{"formula": "YThAu₂", "sg": "Amm2, #38", "xc": "DFT-r2SCAN", "net moment [μB/atom]": 0.0}
{"formula": "InGaSiTe4", "sg": "I-4", "xc": "DFT-r2SCAN", "net moment [μB/atom]": 0.0}
{"formula": "La₃SnN", "sg": "Pm3̄m, #221", "case": "(1 1 0) slab", "xc": "r²SCAN+rVV10", "surface energy [J/m2]": 1.1}
{"formula": "isolated Zr atom in bulk Cu subjected to −0.3 GPa at 330 °C", "xc": "LDA", "remark": "positive pressure is hydrostatic tension", "solute-vacancy binding energy [eV]": 0.452, "solute's relaxation volume [Å³]": 11.5, "activation energy of the solute's diffusion [eV]": 1.69, "log10 of the solute's D in cm²/s": -16.15}
{"formula": "SnSe:Na ([Na] = 10^19.7 cm⁻³, growth temperature 700 °C, anion share 0.9)", "xc": "HSE (33% exact exchange) defect energies in mass action", "log10 of the holes per cm³": 19.90, "log10 of the compensating charge per cm³": 16.82, "log10 of the solubility per cm³": 20.09, "supersaturation [eV]": -0.129}
{"formula": "β-Zn₂P₂O₇", "sg": "C2/m, #12", "xc": "DFT-r2SCAN", "theoretical least direct gap [eV]": 5.14}
{"formula": "CaThAsI₃", "sg": "P2₁/m, #11", "case": "(0 0 1) slab", "xc": "r²SCAN+rVV10", "surface energy [J/m2]": 0.1}
{"formula": "Ba₂HfSe₄", "sg": "I4/mmm, #139", "xc": "r²SCAN+rVV10", "energy of formation [eV/atom]": -2.0}
{"formula": "Si: silicon with 1 B added and 3 Si removed, structure 01b5e6", "xc": "DFT-r2SCAN", "energy from the start [eV]": -2.44}
{"formula": "NbOCl₂", "sg": "C2, #5", "xc": "DFT-r2SCAN", "electronic permittivity by r2SCAN": 4.85}
{"formula": "YSbTe", "sg": "I4/mmm, #139", "xc": "r²SCAN+rVV10", "energy of formation [eV/atom]": -1.3}
{"formula": "WO₃", "sg": "P2₁/c, #14", "case": "(1 0 2) slab, against: Si", "xc": "HSE06, with the vacuum from r²SCAN+rVV10", "ionisation energy by HSE06 [eV]": 9.95, "electron affinity by HSE06 [eV]": 6.70}
{"formula": "PaC", "sg": "P4/mmm", "xc": "r²SCAN+rVV10", "density [g/cm³]": 10.61, "energy above competing phases [meV/atom]": 390, "cohesive energy [eV/atom]": 7.47, "states at Fermi level [per eV per atom]": 0.76}
{"formula": "NiAsP", "sg": "P2₁/c, #14", "xc": "DFT-r2SCAN", "energy of formation [eV/atom]": -0.3}
{"formula": "AlGeSe", "sg": "R3̄m, #166", "xc": "DFT-HSE06", "theoretical least direct gap [eV]": 1.41}
{"formula": "Ce(NH2)N", "sg": "P-1", "case": "(011) surface", "xc": "r²SCAN+rVV10", "surface energy [J/m2]": 0.7}
{"formula": "LiBiTeO₆", "sg": "P312, #149", "xc": "r²SCAN+rVV10", "volume [Å³/atom]": 13}
{"formula": "ZrAu2Zn", "sg": "Fm-3m", "case": "(211) surface", "xc": "DFT-r2SCAN", "surface energy [J/m2]": 1.4}
{"formula": "SD-Li₂PO₂N", "xc": "r²SCAN, for its lowest face", "surface energy [J/m²]": 0.58, "ionisation energy of the face [eV]": 5.30}
{"formula": "ScRh₃C", "sg": "Pm3̄m, #221", "xc": "DFT-r2SCAN", "energy of formation [eV/atom]": -0.5}
{"formula": "Pr₃Al₄Si₆", "sg": "P3̄m1, #164", "case": "(0001) slab", "xc": "DFT-r2SCAN", "surface energy [J/m2]": 0.9}
{"formula": "Th₃Sn₂", "sg": "P4/mbm, #127", "xc": "DFT-PBE", "volume [Å³/atom]": 31}
{"formula": "Sr₂TiGeO₆", "sg": "Fm3̄m, #225", "xc": "DFT-r2SCAN", "volume [Å³/atom]": 11}
{"formula": "2 µm layer of doped (1 × 10¹⁵/cm³) GaP", "xc": "DFT-PBEsol", "energy above the binaries [meV per atom]": 0.0}